Calculated properties

At the PET-OMAD-S (machine-learned potential) level, Au3GaAlSb5 (R3m) (on the lattice of In3GaAlSb5) (remark: without LO-TO splitting) shows a highest Γ-point phonon frequency of 263 cm-1.
According to GGA-PBEsol, potassium thallium indium chloride (K₂TlInCl₈) (I-4) (at p = 3 GPa) has a lowest zone-centre optic mode frequency (negative when imaginary) of 36.98 cm-1, a mean high-frequency relative permittivity of 3.328, an isotropically averaged refractive index n(λ → ∞) of 1.824 and an optical birefringence (extraordinary minus ordinary) of -0.013.
According to HSE, sodium scandium ruthenium hydride (NaScRuH₆) (F-43m) (with the lattice vectors of NaYRuH₆) has a calculated energy band gap of 3.61 eV.
At the r²SCAN+rVV10 level, vanadium molybdenum selenide (VMoSe₄) (P-6m2) shows an E_f of -0.80 eV per atom.
At the GGA-PBEsol level, strontium iridium rhodium nitride (Sr₂IrRhN₂) (Pmmm) (remark: without LO-TO splitting) shows a highest Γ-point phonon frequency of 864 cm-1.
According to HISS, lithium strontium zinc fluoride (LiSrZnF₆) (P312) has a calculated energy band gap of 0.00 eV.
At the HSE level, zirconium vanadium nickel germanide (ZrVNi₂Ge₄) (P4mm) (remark: doubtful) shows an E_f of -0.47 eV per atom.
According to r²SCAN+D3(BJ), Si₃CN₄ (Pm) has a total (electronic + ionic) dielectric constant of 8.5.
At the r²SCAN+rVV10 level, silver hafnium bromide (Ag₂HfBr₆) (P-31m) shows a volume of 28.7 Å³/atom.
At the GGA-PBEsol level, the Mn-Mo-Co compound MnMo₃Co₄ (I4/mmm) shows a DOS within ~0.4 eV of E_F of 0.898 states/eV per atom, a spin polarization near the Fermi level of 6.38 %, a Voigt–Reuss–Hill shear modulus of 137.3 GPa, a polycrystalline Young's modulus (Hill) of 352.0 GPa, a highest zone-center phonon frequency of the computed cell of 284.3 cm-1 and a largest local magnetic moment (spin contribution) of 1.494 μ_B.
At the r²SCAN level, the W-Ta compound W₃Ta (Pm-3n) shows a DOS within ~0.2 eV of E_F of 0.713 states/eV per atom, a Voigt–Reuss–Hill shear modulus of 105.5 GPa, a polycrystalline Young's modulus (Hill) of 281.3 GPa, a C11 of 554.7 GPa, a C12 of 143.3 GPa and a C44 of 65.18 GPa.
According to GGA-PBEsol, lead titanate (P2₁/m) (remark: doubtful) has a mean phonon thermal conductivity κ_ph at a temperature of 300 K of 2.627 W/m·K and an average lattice thermal conductivity of the isotopically pure crystal at room temperature of 2.631 W/m·K. Experimentally, PbTiO3 (P4mm) has a thermal conductivity of 2 W/(m K) (single crystal).
At the rVV10 level, tin zirconium fluoride (Sn₂ZrF₈) (C2/m) (under biaxial strain of +2.4% in the (001) plane, other dimensions fixed) shows a lowest zone-centre optic mode frequency (negative when imaginary) of 58.45 cm-1.
At the PET-OMAD-S (machine-learned potential) level, Ta₄ZrNbW₂Co₄ (Amm2) (biaxially strained by +1.5% in the (001) plane) shows a lowest zone-centre optic mode frequency (negative when imaginary) of 79.49 cm-1.
At the MACE-MPA-0 (machine-learned potential) level, the Zr-Ni-Sn compound ZrNi₂Sn (P6₃/mmc) shows a Voigt–Reuss–Hill shear modulus of 77.05 GPa, a polycrystalline Young's modulus (Hill) of 199.5 GPa, a C11 of 278.2 GPa, a C12 of 135.5 GPa, a C13 of 87.75 GPa and a C33 of 281.7 GPa.
At the LDA level, Pb2AlTaO6 (Fm-3m) shows an E_f of -2.63 eV per atom.
At the LDA level, Al4SnSiS2 (I-4) shows a m_e* of 0.33 m_0.
At the HSE level, the Zr-V-Mo compound ZrV₄Mo₃ (P4/mmm) shows a DOS within ~0.2 eV of E_F of 0.938 states/eV per atom.
According to PBEsol+DMFT, the Co-Ni compound Co₃Ni₅ (P2/m) has a maximum dynamically screened moment of a d shell in the paramagnetic state of 1.176 μ_B, a maximum short-time (τ = 0) d-shell moment of 1.721 μ_B and an effective mass enhancement of 2.670.
At the LDA level, rubidium hydrosulfide (P2₁/m) shows a volume of 23.7 Å³/atom.
According to GGA-PBEsol, MoN2 (P-6m2) (remark: without LO-TO splitting) has a highest Γ-point phonon frequency of 1102 cm-1.
According to HSE06+D3(BJ), Te₄O₄SeS₃ (Cm) has a calculated energy band gap of 2.14 eV.
At the B3LYP level, TiGeO4 (C2221) shows a calculated lowest direct bandgap of 6.391 eV.
At the r²SCANh level, LiZnPO4 (I-4) shows a calculated lowest direct bandgap of 6.816 eV.